Computed values

AgSi3Y2 (space group #44) by r2SCAN meta-GGA -> Fermi-level density of states 0.31 per eV per atom
CrMoW (space group #107) by r2SCAN meta-GGA -> Fermi-level density of states 0.51 per eV per atom
AlLa3Se2 (space group #71) by r2SCAN+rVV10 -> Fermi-level density of states 0.34 per eV per atom
Ca5In4Sb5 (space group #104) by r2SCAN+rVV10 -> Fermi-level density of states 0.60 per eV per atom
Ir2LaO2P2Y (space group #99) by r2SCAN meta-GGA -> Fermi-level density of states 0.24 per eV per atom
Mg3Pd2Y3Zn (space group #189) by r2SCAN meta-GGA -> Fermi-level density of states 0.77 per eV per atom
Al3FeNb2 (space group #194) by r2SCAN meta-GGA -> Fermi-level density of states 0.34 per eV per atom
BaSrGaGe (space group Amm2) by r2SCAN meta-GGA -> Fermi-level density of states 0.42 per eV per atom
Co2PtTe6 (space group #162) by r2SCAN+rVV10 -> Fermi-level density of states 0.41 per eV per atom
CuPtY (space group #63) by r2SCAN meta-GGA -> Fermi-level density of states 0.45 per eV per atom
Sc5InGa4 (space group P4/mmm) by r2SCAN meta-GGA -> Fermi-level density of states 0.39 per eV per atom
Au4In9Mg11 (space group #65) by r2SCAN meta-GGA -> Fermi-level density of states 0.35 per eV per atom